Calculated properties

We ran HSE06 ΔSCF on r²SCAN+rVV10 geometries on an N atom (bonded to 2 H and C, and to Hf of the surface) of intact adsorbed MeNH2 on amorphous HfO2 with 6.7 OH per nm² (coverage 0.84 per nm²) (remark: its lab check passed, but had no case like this; one small patch, and a learned potential made the glass) and found that its N 1s core-level binding energy (CLBE, from the surface's pre-adsorption vacuum level, aligned to one measured peak) is 404.97 eV. We ran PBEsol on rescaled r²SCAN geometries on hydrogen hopping between interstitial positions in tetragonal Nb4N3 (I4/mmm) (remark: not checked against measurements; a lower path may have been missed) and found that its classical energy barrier to three-dimensional migration (no ZPE) is 3.55 eV and its E_m for 3D diffusion (incl. r2SCAN ZPE) is 3.67 eV.